Simulation summary

[r²SCAN+rVV10] amorphous Si₃N₄ slab bearing 4.3 NH₂ and 4.3 NH per square nanometer of surface, band of the symmetric N-C stretch of CH3 bonded to N (mixed with the rock of CH3 bonded to N; the higher in wavenumber of 2 such; 2 modes per cell) at the reacting site after the step N-H* + Hf(NMe2)4 → N-Hf(NMe2)3* + HNMe2, 1.2 nm² surface cell (remark: such values missed their lab check in r2SCAN+rVV10; one small patch, and a learned potential made the glass; the product may have lower forms): lowest harmonic frequency in the band = 968 cm^-1, highest harmonic normal-mode frequency within the band = 989 cm^-1, harmonic infrared absorption frequency for surface-normal polarisation = 984 cm^-1, harmonic wavenumber for an electric field parallel to the surface = 970 cm^-1